DFT results

Calculations on InYSe$_3$ (R3m) with r2SCAN+rVV10 yield a first-neighbor distance r(In–Se) of 2.53 Å and a first-neighbor distance r(Y–Se) of 2.78 Å.
Calculations on Al$_4$Au$_2$YSi (P4/nmm) with r²SCAN yield a first-neighbor distance r(Au–Si) of 2.42 Å, a first-neighbor distance r(Au–Al) of 2.56 Å and a first-neighbor distance r(Y–Si) of 3.20 Å.
Calculations on GaNiNaF$_6$ (P4$_2$nm) with r2SCAN+U yield a first-neighbor distance r(Ga–F) of 1.90 Å, a first-neighbor distance r(Ni–F) of 2.02 Å and a first-neighbor distance r(Na–F) of 2.16 Å.
Calculations on LiSbS$_2$ (R$\bar{3}$) with r²SCAN yield a first-neighbor distance r(Sb–S) of 2.40 Å and a first-neighbor distance r(Li–S) of 2.61 Å.